{"formula": "zirconium diselenide (ZrSe₂)", "sg": "P4₂/nmc, tetragonal", "xc": "PBE", "density [g/cm³]": 5.681, "mean distance to the nearest neighbour [Å]": 2.700, "lattice constant a [Å]": 4.653, "lattice constant c [Å]": 6.729, "mean distance from the Se site to its 2 nearest neighbours [Å]": 2.700, "experiment": "ZrSe2 (P-3m1): density = 5.47 g/cm³"}
{"formula": "Pd₄InGe", "sg": "P6̄m2, hexagonal", "xc": "PET-MAD-S 1.6 (machine-learned potential)", "volume [Å³ per atom]": 15.8}
{"formula": "Bi₄AsO₄I", "sg": "C2/m, monoclinic", "xc": "r2SCAN", "lattice constant a [Å]": 13.02, "lattice constant b [Å]": 3.916, "lattice constant c [Å]": 8.254, "density [g/cm³]": 8.984, "mean distance to the nearest neighbour [Å]": 2.423, "β of the conventional cell [°]": 104.6}
{"formula": "CuZr", "sg": "Cmcm", "case": "-3% biaxial strain in the (100) plane", "xc": "r2SCAN", "density of states within about 0.2 eV of the Fermi level [states/eV per atom]": 1.041, "mean Fermi velocity [10⁵ m/s]": 2.572, "energy relative to the unstrained cell [meV/atom]": 16.59, "mean in-plane stress, positive in tension [GPa]": -4.546}
{"formula": "La₂FeScO₆", "sg": "P4/mmm, tetragonal", "case": "under an applied pressure of 10 GPa", "xc": "AM05", "remark": "doubtful", "largest spin moment on one atom [μB]": 2.118}
{"formula": "titanium trialuminide (TiAl₃)", "sg": "Pmm2, orthorhombic", "xc": "LDA", "density of states within about 0.2 eV of the Fermi level [states/eV per atom]": 0.631, "mean Fermi velocity [10⁵ m/s]": 4.663, "energy relative to the C2/m structure [meV/atom]": -95.28}
{"formula": "In₂PBi", "sg": "R3m, rhombohedral", "case": "at the lattice parameters of In₂PSb", "xc": "PBEsol", "density of states within about 0.2 eV of the Fermi level [states/eV per atom]": 0.139}
{"formula": "tetragonal perovskite lead titanate", "case": "+1.2% strain applied along the [100] axis", "xc": "PBE", "static dielectric constant": 34.8, "experiment": "unstrained PbTiO3 (P4mm): static permittivity = 200 (ceramic, approximate)"}
{"formula": "Al₂B₂N₃As", "sg": "Pmm2, orthorhombic", "case": "at the lattice parameters of Al₂B₂N₃P", "xc": "rev-vdW-DF2", "hole mass (harmonic mean over directions) [m_e]": 0.674}
{"formula": "hcp magnesium", "sg": "P6₃/mmc, hexagonal", "xc": "PBE", "lowest optical phonon at the zone centre (negative if imaginary) [cm⁻¹]": 129.4}
{"formula": "ordered Hf₀.₅Ti₀.₅Ge", "sg": "Amm2, orthorhombic", "case": "(001) in-plane biaxial strain of +2%", "xc": "PET-OMAD-S (machine-learned potential)", "volume [Å³ per atom]": 17.2}
{"formula": "LiBSiO₄", "sg": "I4̄, tetragonal", "xc": "r2SCAN", "computed band gap [eV]": 7.43}
{"formula": "B₄N₃As", "sg": "Imm2, orthorhombic", "xc": "LDA", "remark": "doubtful: it includes the strain energy of another functional's geometry", "formation energy [eV per atom]": -0.45}
{"formula": "ordered Ta₀.₂₅Nb₀.₇₅Co₂", "sg": "P4̄m2, tetragonal", "case": "(001) in-plane biaxial strain of -1%", "xc": "LDA", "strain normal to the (001) plane [%]": 1.000}
{"formula": "Rb₄Au₇Sn₂", "sg": "R3̄m, rhombohedral", "case": "(112̄0) in-plane biaxial strain of +0.75%", "xc": "WC", "computed band gap [eV]": 0.00}
{"formula": "ordered NbMoSe₂.₅S₀.₅", "sg": "Pm, monoclinic", "case": "(001) in-plane biaxial strain of +2.4%", "xc": "PET-OMAD-S (machine-learned potential)", "volume [Å³ per atom]": 19.0}